- glassy InGaZnO4, O atom (neighbours Ga at 1.86 Å (which has 4 O), Ga at 1.88 Å (4 O), In at 2.20 Å (5 O); 2.41 Å from the defect) at an O vacancy (charge +2; the missing O was bonded to 2 Ga and 1 Zn; nearest metals Ga at 1.6 Å, Zn at 1.9 Å, Zn at 2.5 Å, Ga at 2.8 Å and Zn at 3.1 Å): r2SCAN ΔSCF (remark: not checked against measurements; a learned potential made the glass; includes a lasting rearrangement of the glass; without the cell's charged background, about 0.2 eV higher per unit of positive charge) ΔEB(O 1s) with respect to the pristine-film O average 0.47 eV